Simulation summary

When a Ga atom (neighbours O at 1.83, 1.85 and 1.86 Å; H at 1.69 Å; nearest metal In at 2.97 Å; 1.69 Å from the defect) at an O vacancy holding two H (charge +2; as one H on metal and a hydroxyl; the missing O was bonded to 2 In, 1 Ga and 1 Zn; nearest metals Ga at 1.9 Å, In at 2.2 Å, In at 2.6 Å, Zn at 2.6 Å and Zn at 3.5 Å) in amorphous InGaZnO4 of low density (4.75 g/cm³) is calculated with r2SCAN meta-GGA (remark: not checked against measurements; a learned potential made the glass; without the cell's charged background, about 0.2 eV higher per unit of positive charge; with the core hole its sign may differ), the Ga 1s BE shift (initial state only) vs. mean Ga BE of the defect-free film is 0.65 eV and the initial-state Ga 1s core-level binding energy shift relative to the same atom in the defect-free structure is 0.43 eV.